* Al–Me-amd bond scission in Al(Me-amd)I2* to AlI2* + Me-amd* on the Al/Ni-terminated NiAl(110) slab, Me-amd: N,N'-dimethylacetamidinate: harmonic transition-state theory on rev-vdW-DF2 (remark: this method missed its lab check on barriers) log10 of the forward rate constant in s⁻¹ (200 °C) 8.7, log10 of the forward rate constant in s⁻¹ (300 °C) 9.4, log10 of the forward rate constant in s⁻¹ (400 °C) 9.9, log10 of the backward rate constant in s⁻¹ (300 °C, per site at unit coverages) 10.9, log10 of the reaction probability per collision from the gas (300 °C) 0.0
* CHCH2CCCH* dissociation into CH2CCCH* and CH* on Rh(211): harmonic transition-state theory on RPBE//rev-vdW-DF2 log10 of the forward rate constant in s⁻¹ (200 °C) 5.6, log10 of the forward rate constant in s⁻¹ (300 °C) 7.0, log10 of the forward rate constant in s⁻¹ (400 °C) 8.0, log10 of the backward rate constant in s⁻¹ (300 °C, per site at unit coverages) 1.7
* CHCCC* dissociation into CHC* and C2* on Mo(321): harmonic transition-state theory on optB88-vdW//rev-vdW-DF2 (remark: the same calculation in rev-vdW-DF2 missed its lab check on barriers) log10 of the forward rate constant in s⁻¹ (200 °C) 9.4, log10 of the forward rate constant in s⁻¹ (300 °C) 10.1, log10 of the forward rate constant in s⁻¹ (400 °C) 10.5, log10 of the backward rate constant in s⁻¹ (300 °C, per site at unit coverages) 2.1
* the reaction CH3CCH2* → CH2CCH2* + H* on Co(0001): harmonic transition-state theory on RPBE//rev-vdW-DF2 log10 of the forward rate constant in s⁻¹ (200 °C) 6.6, log10 of the forward rate constant in s⁻¹ (300 °C) 7.7, log10 of the forward rate constant in s⁻¹ (400 °C) 8.5
* fragmentation of surface-bound Ir(acac)(CO)2 into Ir(CO)2 and acac adsorbates on iridium (211), acac: acetylacetonate: harmonic transition-state theory on RPBE//rev-vdW-DF2 (remark: the barrier may be too low, as DFT didn't follow the whole path) log10 of the forward rate constant in s⁻¹ (200 °C) 13.0, log10 of the forward rate constant in s⁻¹ (300 °C) 13.1, log10 of the forward rate constant in s⁻¹ (400 °C) 13.1, log10 of the backward rate constant in s⁻¹ (300 °C, per site at unit coverages) 4.4, log10 of the reaction probability per collision from the gas (300 °C) 0.0
* N2H4* dissociation to 2 NH2* on the Ru(0001) surface covered with 5.9 NH per nm², lateral cell area: 1.02 nm²: harmonic transition-state theory on rev-vdW-DF2 (remark: this method missed its lab check on clean surfaces' barriers) log10 of the forward rate constant in s⁻¹ (200 °C) 10.6, log10 of the forward rate constant in s⁻¹ (300 °C) 11.0, log10 of the forward rate constant in s⁻¹ (400 °C) 11.4
* breakup of surface-bound SiBrI into surface-bound SiBr and I fragments on (021)-oriented, Si-terminated C49 TiSi2 (crystal axes chosen so that a < c < b): harmonic transition-state theory on optB88-vdW//rev-vdW-DF2 (remark: the same calculation in rev-vdW-DF2 missed its lab check on barriers; the saddle has no imaginary mode on a rigid slab) log10 of the forward rate constant in s⁻¹ (200 °C) 12.2, log10 of the forward rate constant in s⁻¹ (300 °C) 12.2, log10 of the forward rate constant in s⁻¹ (400 °C) 12.2, log10 of the backward rate constant in s⁻¹ (300 °C, per site at unit coverages) 5.4
* reaction TiBr4* + Al* → TiBr3* + AlBr* on Al-terminated γ-TiAl(110): harmonic transition-state theory on r2SCAN+rVV10//rev-vdW-DF2 (remark: the same calculation in rev-vdW-DF2 missed its lab check on barriers; the slab's lower magnetic state isn't used) log10 of the forward rate constant in s⁻¹ (200 °C, per site at unit coverages) 11.4, log10 of the forward rate constant in s⁻¹ (300 °C, per site at unit coverages) 11.6, log10 of the forward rate constant in s⁻¹ (400 °C, per site at unit coverages) 11.7